Simulation summary

## KCoCl3 (space group P63/mmc)
hybrid DFT (HSE06) results
calculated minimum vertical gap between the valence and conduction bands: 4.32 eV

## V4HgCl8 (space group C2/m, no. 12)
hybrid DFT (HSE06) results
calculated minimum vertical gap between the valence and conduction bands: 3.26 eV
calculated band-gap energy (incl. SOC): 3.22 eV

## InNiKCl6 (space group P312, no. 149)
hybrid DFT (HSE06) results
calculated minimum vertical gap between the valence and conduction bands: 4.99 eV

## Cs2KHfOF5 (space group I4mm)
hybrid DFT (HSE06) results
calculated minimum vertical gap between the valence and conduction bands: 6.38 eV
calculated band-gap energy (incl. SOC): 6.35 eV
calculated lowest direct bandgap including spin-orbit interaction: 6.35 eV

## Cd2MgRb3Br9 (space group P-3m1, no. 164)
hybrid DFT (HSE06) results
calculated minimum vertical gap between the valence and conduction bands: 2.73 eV
calculated band-gap energy (incl. SOC): 2.46 eV
calculated lowest direct bandgap including spin-orbit interaction: 2.57 eV

## BiRbTe2 (space group R-3m, no. 166)
hybrid DFT (HSE06) results
calculated minimum vertical gap between the valence and conduction bands: 1.86 eV
calculated band-gap energy (incl. SOC): 0.81 eV
calculated lowest direct bandgap including spin-orbit interaction: 0.93 eV

## KTi3Si2O(PO4)6 (space group P-31c)
hybrid DFT (HSE06) results
calculated minimum vertical gap between the valence and conduction bands: 0.20 eV

## BiTl3S3 (space group P2_1/m, no. 11)
hybrid DFT (HSE06) results
calculated minimum vertical gap between the valence and conduction bands: 1.23 eV
calculated band-gap energy (incl. SOC): 0.87 eV
calculated lowest direct bandgap including spin-orbit interaction: 0.94 eV

## potassium lanthanum sulfide (KLaS2) (space group P6_3/mmc, no. 194)
r2SCAN+rVV10 results
calculated minimum vertical gap between the valence and conduction bands: 3.13 eV

## Ba7MnB6O18 (space group R-3, no. 148)
hybrid DFT (HSE06) results
calculated minimum vertical gap between the valence and conduction bands: 3.01 eV

## manganese(II) borohydride (Mn(BH4)2) (space group P-4n2, no. 118)
DFT (r2SCAN) results
calculated minimum vertical gap between the valence and conduction bands: 3.80 eV

## Pu2AgNa3S6 (space group C2/m, no. 12)
hybrid DFT (HSE06) results
calculated minimum vertical gap between the valence and conduction bands: 1.35 eV